Computed values

| Formula | Symmetry | System | Functional | Remark | Ionization potential (IP) [eV] |
|---|---|---|---|---|---|
| monoclinic ordered W0.5Mo0.5O3 | #6 | sheet, 1 monolayer | HSE06@PBE | doubtful | 9.31 |